Calculated properties

Calculations on Th₅Sn₃B [P6₃/mcm] with DFT (PBEsol) yield a shear modulus of 48 GPa and a Young's modulus of 121 GPa.